First-principles data

With LDA, we obtain for 1T-TaSe2 [P-3m1] (under -2.25% of biaxial strain in the (0001) plane) an electronic density of states near the Fermi level (within about 0.4 eV) of 0.442 states/eV per atom.
With GGA-PBEsol, we obtain for a WNbO4(010) slab [Cmmm] (t_film = 7.0 Å) a mean nearest-neighbor separation of 1.942 Å, a z_max − z_min of the slab's atomic positions of 6.867 Å and a closest atom–atom distance of 1.871 Å.